[MACE-MPA-0 (machine-learned potential)] Pb2SeS in P4/mmm, (110) surface, 9.2 Å film: surface energy = 0.2 J/m2